DFT results

r2SCANh run on barium telluride [Pm3̄m] finished: theoretical E_gap = 1.65 eV
HSE06 run on ScGaAlN₃ (scandium gallium aluminum nitride) [I4mm], pressurized to 10 GPa finished: theoretical E_gap = 1.90 eV
HSE06 run on PdAuIn2 [P-3m1], +3% biaxial strain in the (0001) plane, other dimensions held finished: theoretical E_gap = 0.00 eV
HISS+SOC run on BeZn2Te3 [Imm2] finished: theoretical E_gap = 2.73 eV
PBEsol run on wurtz-kesterite Ag₂ZnSiS₄, +3% isotropic strain within the (010) plane finished: theoretical E_gap = 1.47 eV [lab value: unstrained Ag2ZnSiS4 (monoclinic, Pc): band gap = 3.28 eV (direct)]
LDA run on ScIn2GaN4 [Pmm2] (remark: doubtful: the gap is so narrow that the bands may be crossed or inverted) finished: theoretical E_gap = 0.11 eV
HSE06 run on RbNaPtC2 [P3m1] finished: theoretical E_gap = 1.33 eV
r2SCAN+rVV10 run on ordered Ba₁.₅Sr₀.₅N₂Cl [P1] finished: theoretical E_gap = 0.00 eV
optPBE-vdW run on LaMgZn₂ intermetallic [Amm2] finished: theoretical E_gap = 0.00 eV [lab value: LaMgZn2 (phase not stated): band gap = 0 eV (a metal, no gap)]
r²SCAN run on Nb₂MoCo intermetallic [P4/mmm], uniaxial strain ε = +1.2% along [001] finished: theoretical E_gap = 0.00 eV
PBEsol run on HgAs₂O₆ [P3̄1m] (remark: doubtful) finished: theoretical E_gap = 0.76 eV
r²SCAN run on ordered Ag₂ZnSiSe₁.₅S₂.₅ [P1] finished: theoretical E_gap = 1.52 eV
HSE06 run on K₂YBiS₄ (potassium yttrium bismuth sulfide) [P2/m], ε = +2.25% along [100], all other strain components zero finished: theoretical E_gap = 2.84 eV
HSE06 run on Ti₆PtTe₂ (titanium platinum telluride) [P6̄2m] finished: theoretical E_gap = 0.00 eV
HSE06 run on Sc₂Zr₂FeRuCo₂ [I4mm], +2.4% isotropic strain within the (001) plane finished: theoretical E_gap = 0.00 eV
HSE06 run on ordered Sn₀.₂₅Ge₀.₅Si₀.₂₅O₂ [Cmmm] finished: theoretical E_gap = 3.89 eV